DFT results

- tetragonal Ru2LaGe2 in I4/mmm: r²SCAN net magnetization 0.00 Bohr magnetons per atom
- epsilon-cobalt monosilicide: r²SCAN net magnetization 0.00 Bohr magnetons per atom
- cubic silver tetracyanoborate in P-43m: r²SCAN net magnetization 0.00 Bohr magnetons per atom
- BaPaO3 in Pm-3m: r²SCAN net magnetization 0.00 Bohr magnetons per atom
- Li2Sr3Sn2 in Immm: r²SCAN (remark: the magnetic order is undecided) net magnetization 0.06 Bohr magnetons per atom
- bcc lithium: r²SCAN net magnetization 0.00 Bohr magnetons per atom
- tetragonal SnIn6Ba in P4/mmm: r²SCAN net magnetization 0.00 Bohr magnetons per atom
- Ga4SnO8 in C2/m: r²SCAN net magnetization 0.00 Bohr magnetons per atom